| crystal | space group | system | theory | remark | result |
|---|---|---|---|---|---|
| ZnCdSn2O6 | R3 | - | HSE06@PBE | - | calculated band gap 2.64 eV |
| trigonal ordered ZnS0.5Se0.5 | P3m1 | (11-20)-oriented surface, d_slab = 3.9 Å | DFT (PBE) | - | electron affinity 3.27 eV |
| epsilon-InSe | - | sheet, 2-layer slab | HSE06@PBE | - | ionization potential 6.00 eV |
| cubic Cs3CoF6 | Fm-3m | (110)-oriented surface, d_slab = 6.8 Å | r2SCAN meta-GGA | not the ground state | ionization potential 5.17 eV |
| rhombohedral ordered AlP0.5As0.5 | R3m | neutral antisite arsenic on the aluminum sublattice (next to 1 As and 3 P), 28-atom host supercell, chemical potentials taken from the elemental phases | optB86b-vdW | doubtful: it includes the strain energy of another functional's geometry | formation energy 2.61 eV |
| In3P2Sb | P3m1 | (11-20) surface, 8.6 Å film | DFT (PBEsol) | - | electron affinity 3.94 eV |
| cubic CaCl2 | Fm-3m | (111)-oriented surface, d_slab = 3.8 Å | PET-OMAD-S (machine-learned potential) | - | surface energy 0.20 J/m2 |
| Hg3Zn3Se3Te2S | P31m | - | PET-OMAD-S (machine-learned potential) | - | volume 26.6 Å³/atom |